[BEEF-vdW on rev-vdW-DF2 geometries] bare tetragonal SrTiO3(001), TiO2-ended, ordered monolayer of the phosphonic acid C4H11O3P (R-PO(OH)2 → RPO3H* + H*, R = butyl, H* on a surface anion) (remark: not checked against measurements; a small difference, which magnifies errors): reaction energy per additional molecule as coverage goes from 2.20 to 3.30 nm⁻² (negative if favourable) = -2.8 eV
[rev-vdW-DF2] the reaction SiCl2I2* → SiClI2* + Cl* on Si-terminated HfSi(210) (axes b < c < a) (remark: this method missed its lab check; it probably has a faster way to split): ETS relative to the gas-phase reactant = -2.17 eV
[BEEF-vdW on rev-vdW-DF2 geometries] pristine (1-102) face of the α polymorph of Al2O3, ordered monolayer of the carboxylic acid C7H6O2 (R-COOH → RCOO* + H*, R = phenyl, H* on a surface anion), molecular coverage 4.11 nm⁻², 2 per periodic cell (remark: this kind of calculation missed its lab check; such changes were mostly too negative): WF shift vs. uncoated substrate (flat-band vacuum-level step) = -1.92 eV
[LAK on r²SCAN geometries] amorphous multicomponent oxide with In, Ga and Zn cations in a mole ratio of 5:1:6, Zn atom (bonded to 3 O and 1 H; to 4 O without the defect; 1.74 Å from the defect) at an O vacancy holding one H (charge +1; as H on metal; the missing O was bonded to 1 In and 2 Zn; nearest metals Zn at 1.9 Å, Zn at 2.0 Å, In at 2.3 Å, Zn at 2.8 Å and Zn at 3.1 Å) (remark: such values missed their lab check; a learned potential made the glass; includes a lasting rearrangement of the glass): ⁶⁷Zn quadrupole coupling constant (C_Q) = -26.9 MHz
[RPBE//r²SCAN+rVV10] 4H-SiC(0001) slab whose top-layer Si atoms are each capped with a single H, etch step (*C)3Si• + CH2F2(g) → (*C)3SiF + CH2F(g) (the dangling bond taking F from CH2F2), in-plane cell area of 0.98 nm² (remark: not checked against measurements; on the hexagonally stacked one of this polytype's two terraces): adsorption energy of the pre-reaction complex (negative if exothermic) = 0.05 eV, ΔE_rxn with reactants and products at infinite separation = -1.14 eV, final-state energy relative to the separated reactants (products still adsorbed) = -1.12 eV, E_des of the gaseous product = -0.03 eV
[TASK on r²SCAN+rVV10 geometries] 2H-WS2:N (P63/mmc, [N] = 3.7×10²⁰ cm⁻³, 1% of S sites), ordered uncharged dopants in a bulk layered crystal, r2SCAN+rVV10-optimized lattice of the undoped material, spin-orbit effects ignored (remark: the same calculation in HSE06 missed its lab check): optical effective mass along c of the undoped host in the rigid-band approximation at the same hole concentration = 0.768 mₑ, conductivity effective mass perpendicular to c for the undoped host with rigid bands at the same hole concentration = 0.651 mₑ
[r²SCAN+rVV10 on rev-vdW-DF2 geometries] pristine (111) facet of Ir, ordered monolayer of the amine C18H39N (R-NH2 → RNH2*, R = octadecyl), molecular coverage 5.24 nm⁻², 1 per periodic cell (remark: not checked against measurements; a thicker slab probably binds a little more strongly): per-molecule reaction energy ΔEr (from the uncoated surface and gaseous reactant, ΔEr < 0 favorable) = -2.45 eV
[HSE06] bixbyite In2O3 in Ia-3, As on O's site, net spin 1 μB at charge +4 and 0 μB at charge +3 (remark: it has rearranged away from the named sites; one charge is never the lowest (negative U); the host also self-traps holes; such values missed their lab check): FWHM at 0 K of the luminescence from hole capture by a centre of charge +3 = 0.38 eV
[r²SCAN ΔSCF on HSE06 geometries] amorphous HfO2/amorphous In2O3 heterostructure, O atom (bonded to 4 In at 2.09 to 2.30 Å; 3.8 Å from the defect's centre; 4.8 Å into the amorphous In2O3 from the interface) at an O vacancy (charge +2; 2.6 Å into the amorphous In2O3 from the interface) in a stack (remark: atoms' shifts narrowly missed their lab check; one small model of the interface; includes a wider rearrangement of the stack): defect-induced shift in the O 1s binding energy of the same atom = 0.95 eV
[HISS] V_O defect in the vicinity of the interface between Al2O3 and the As-terminated (001) surface of In0.5Ga0.5As, 3.6 Å into the amorphous Al2O3 from interface 2, the lower As-terminated (001) face of In0.5Ga0.5As against Al2O3, at a site bonded to 3 Al, Fermi level at the VBM of In0.5Ga0.5As, against O2 molecules (remark: one site in one model; includes a wider rearrangement of the stack; not converged with the cell's size; not checked against measurements): E_f (q = 0) = 6.93 eV
[HSE06 on r²SCAN geometries] amorphous multicomponent oxide with In, Ga and Zn cations in a mole ratio of 3:2:1, In atom (bonded to 5 O; to 6 O without the defect; 2.45 Å from the defect) at an O vacancy (charge +2; the missing O was bonded to 4 In; nearest metals In at 2.2 Å, In at 2.4 Å, In at 2.5 Å, In at 2.5 Å and In at 3.0 Å) (remark: such values missed their lab check, which had only other elements; a learned potential made the glass): ¹¹⁵In C_Q = -276 MHz
[PBEsol ΔSCF on r²SCAN+rVV10 geometries] Mo(110), with half a layer of O in threefold hollows (2×1), Cl atom (bonded to Mo; one of 3 alike) of intact adsorbed MoOCl4, coverage 0.89 per nm² (remark: its lab check passed, but had no case like this; partly dissociated, with a bond stretched by over 18%; at best metastable, as a reacted form is lower): EB(Cl 2p3/2) (EF = 0, calibrated to one experimental line) = 197.81 eV
[DD-PBE0 on HSE06 geometries] anatase TiO2 in I41/amd, Mg on Ti's site next to N on O's site, charge 0, spin 1/2, about Cs symmetry, nucleus: Mg with 5 O at 1.95 to 2.09 Å, part of the defect, 2.71 Å from the atom with the most spin: ²⁵Mg quadrupolar coupling constant CQ = 10.4 MHz, integrated spin magnetization in the atom's Voronoi volume = -0.001 electrons
[r²SCAN+rVV10] Ru(0001), with a quarter layer of O in hcp hollows (2×2), band of the skeletal bend at W bonded to five F and O (mixed with the Ru-F stretch of F bonded to Ru and W; one mode per cell) at the reacting site after the step WF6 → WF5* + F*, simulation cell of 1.0 nm² (remark: such values missed their lab check in r2SCAN+rVV10; the product may have lower forms): vibrational frequency in the harmonic approximation = 353 cm-1
[ωB97M-V/SMD//B3LYP-D4] third transition state in the aqueous cleavage of the B-O bond of B(OH)2-OSi(OH)3 (a cluster model of borosilicate glass) by OH⁻, 6 further explicit waters, etchant at 1 mol/L, associative path; at this point: B-O breaks: Wiberg bond order (WBO) of the boron–oxygen bond to the leaving group = 0.26, IAO net charge q(B) of the central atom = 0.91 e, IAO charge on the leaving O = -0.99 e
[HSE06] ordinary near-interface O atom in the GeO2/Ge(001) system, 0.6 Å into the amorphous GeO2 from interface 1, total charge +1, reaction: H in a bond of the channel → H on the interface's O (remark: one path at one site in one model; an end point may not be fully relaxed; the path dips below its start; the reactants have a lower arrangement; not checked against measurements): energy change of the reaction (products minus reactants) = -1.36 eV
[r²SCAN+rVV10] one Sn atom on a free-standing 1H-MoTe2 sheet with an isolated Mo vacancy, adsorption geometry, 62-atom sheet under periodic boundary conditions: E_HOMO − E_vac (atom side) = -4.83 eV, bottom empty electronic level, measured from the vacuum level on the side where the atom sits = -4.41 eV
[r²SCAN] WC in P-6m2, WC structure, (10-10) biaxial tension, equal in-plane strains, zero out-of-plane normal stress (remark: not checked against measurements; approximate; only a few wavevectors were tested): ideal strength (true stress, limited by elastic instability) = 61.7 GPa, equibiaxial engineering strain at the onset of instability = 10.4 %
[r²SCAN] wurtzite GaN in P6_3mc, complex of a Ca-on-Ga substitution and a B-on-Ga substitution (Ca_Ga–B_Ga), charge 0, Cs symmetry, local vibrational mode: the 9th highest of 9, in a phonon gap: fraction of the mode's kinetic energy on an N atom 1.54 Å from the defect's B (larger fraction of 2 such atoms) = 0.29, kinetic energy distribution (KED) fraction for the more weakly contributing of 2 N atoms located 1.54 Å from the defect B = 0.28, fractional contribution of the defect's boron atom to the kinetic energy of the mode = 0.19, fraction of the mode's kinetic energy on one N atom 1.44 Å from the defect B atom = 0.06
[harmonic transition-state theory on RPBE//rev-vdW-DF2] SiH2I2* → SiH2I* + I* on Ru/Si-terminated CsCl-type RuSi(110) with 14.4 Si/nm² preadsorbed, A = 0.97 nm²: base-10 logarithm of the reactive sticking coefficient at 300 °C = -14.2
[r²SCAN ΔSCF] amorphous multicomponent oxide with In, Ga and Zn cations in a mole ratio of 3:1:1, In atom (neighbours O at 2.11, 2.12, 2.18, 2.19 and 2.45 Å; H at 1.85 Å; nearest metal Zn at 3.18 Å; 1.85 Å from the defect) at an O vacancy holding one H (charge -1; as H on metal; the missing O was bonded to 3 In and 1 Zn; nearest metals In at 2.0 Å, Zn at 2.2 Å, In at 2.3 Å, In at 2.3 Å and Ga at 3.0 Å) (remark: not checked against measurements; a learned potential made the glass; it may ionize in a larger cell; metals trap two of the electrons, and in HSE06 such forms are almost never as stable as charge +1; includes a lasting rearrangement of the glass; without the cell's charged background, about 0.2 eV higher per unit of positive charge): In 3d XPS binding energy shift vs. the mean over In atoms in the defect-free film = -0.23 eV
[PBEsol] α-cristobalite SiO2(101) with a single-silanol density of 4.9 nm⁻², band of the Ru-C stretch of CH bonded to two C and Ru (one mode per cell) at the reacting site before the step O-Ru(C5H5)* + H2O → O-Ru(OH)* + CpH (earlier: RuCp2 binds at O-H and loses Cp as CpH), simulation cell of 1.6 nm² (remark: such values missed their lab check in r2SCAN+rVV10; less sure, as it couples to atoms that were held): vibrational frequency in the harmonic approximation = 462 cm-1
[LAK on r²SCAN geometries] amorphous indium zinc oxide with an atomic In:Zn ratio of 5:1, O atom (bonded to 2 In and 1 Zn; 3.17 Å from the defect) at interstitial H (charge -1; as a hydroxyl; nearest metals Zn at 2.5 Å, Zn at 2.7 Å, In at 2.8 Å, In at 2.8 Å and In at 2.9 Å) (remark: such values missed their lab check; a learned potential made the glass; it may ionize in a larger cell; metals trap two of the electrons, and in HSE06 such forms are almost never as stable as charge +1): ¹⁷O QCC (C_Q) = 3.31 MHz
[HSE06] MgO in Fm-3m, complex of a Sc-on-Mg substitution and a B-on-Mg substitution (Sc_Mg–B_Mg), charge -1, spin 1/2, about Cs symmetry, nucleus: Sc with 6 O at 2.05 to 2.41 Å and 1 B at 2.38 Å, part of the defect, 2.38 Å from the atom with the most spin: integrated spin magnetization in the atom's Voronoi volume = 0.127 electrons, site-projected net spin of s character (PAW sphere) = 0.002 electrons, l = 1 component of the spin population in the atom's PAW sphere = 0.005 electrons, integrated d spin density inside the atomic PAW sphere = 0.122 electrons